Computed values

We ran transition-state theory on r2SCAN+rVV10 on MoO2Cl2 adsorbed on a full inhibitor layer of 1,3-diisopropylimidazol-2-ylidene (bound by IiPr + H* → C9H17N2*; 0.7 per nm²) on amorphous SiO2 with 4.1 OH per nm² (1.45 nm² cell, gas at 10 Pa) (remark: not checked against measurements; one patch of a glass that a learned potential made; the slab has a lower form; with estimated vibrations) and found that its log10 of the fractional coverage of physisorbed or chemisorbed intact molecules in equilibrium with the gas at 400 °C, not counting reactions is -1.9. When (cyclopentadienyl)tris(dimethylamido)hafnium adsorbed on a full inhibitor layer of butanoic acid (bound by nPrCOOH + NH2* → C4H7O2* + NH3; 4.3 per nm²) on a-Si₃N₄ slab terminated by NH₂ (4.3 nm⁻²) and NH (4.3 nm⁻²) (1.16 nm² cell, gas at 10 Pa) is calculated with transition-state theory on optB88-vdW//r2SCAN+rVV10 (remark: not checked against measurements; one patch of a glass that a learned potential made; the slab has a lower form; with estimated vibrations), the log10 of the fractional coverage of physisorbed or chemisorbed intact molecules in equilibrium with the gas at 250 °C, not counting reactions is -4.9. When tricarbonyl(trimethylenemethane)ruthenium adsorbed on a full inhibitor layer of diethyl sulfide (bound by Et2S → C4H9S* + ½ H2; 2.7 per nm²) on bare Cu(111) (1.48 nm² cell, gas at 10 Pa) is calculated with transition-state theory on optB88-vdW//r2SCAN+rVV10 (remark: not checked against measurements; with estimated vibrations), the log10 of the fractional coverage of physisorbed or chemisorbed intact molecules in equilibrium with the gas at 250 °C, not counting reactions is -9.6. We ran transition-state theory on rev-vdW-DF2//r2SCAN+rVV10 on MoOCl4 adsorbed on a full inhibitor layer of pyridine (bound by pyridine → C5H4N* + ½ H2; 4.7 per nm²), less one molecule per cell, on bare W(110) (1.48 nm² cell, gas at 10 Pa) (remark: not checked against measurements; the inhibitors move aside, over an unknown barrier; with estimated vibrations) and found that its log10 of the fractional coverage of physisorbed or chemisorbed intact molecules in equilibrium with the gas at 400 °C, not counting reactions is 0.0. We ran transition-state theory on ωB97M-V//r2SCAN+rVV10 on HfCl4 adsorbed on hydroxylated monoclinic ZrO2(-111), with 4.5 bridging OH per nm² (1.33 nm² cell, gas at 10 Pa) (remark: not checked against measurements; includes a rearrangement of the surface) and found that its log10 of the fractional coverage of physisorbed or chemisorbed intact molecules in equilibrium with the gas at 250 °C, not counting reactions is 0.0. We ran transition-state theory on rev-vdW-DF2//r2SCAN+rVV10 on MoO2Cl2 adsorbed on a full inhibitor layer of 1-hexyne (bound by BuCCH → C6H9* + ½ H2; 5.9 per nm²), less one molecule per cell, on bare Mo(110) (1.54 nm² cell, gas at 10 Pa) (remark: not checked against measurements; it binds more strongly between the inhibitors; with estimated vibrations) and found that its log10 of the fractional coverage of physisorbed or chemisorbed intact molecules in equilibrium with the gas at 400 °C, not counting reactions is -9.6. We ran transition-state theory on HSE06-D3(BJ)//r2SCAN+rVV10 on methanesulfonic acid adsorbed on amorphous Al₂O₃ with 7.2 OH/nm² (1.11 nm² cell, gas at 10 Pa) (remark: not checked against measurements; one patch of a glass that a learned potential made; the slab has a lower form) and found that its log10 of the fractional coverage of physisorbed or chemisorbed intact molecules in equilibrium with the gas at 250 °C, not counting reactions is -0.6. We ran transition-state theory on optB88-vdW//r2SCAN+rVV10 on HfCl4 adsorbed on a full inhibitor layer of butanal (bound by butanal → C4H7O* + ½ H2; 5.6 per nm²) on pristine TiN(100) (1.78 nm² cell, gas at 10 Pa) (remark: not checked against measurements; with estimated vibrations) and found that its log10 of the fractional coverage of physisorbed or chemisorbed intact molecules in equilibrium with the gas at 250 °C, not counting reactions is -7.9.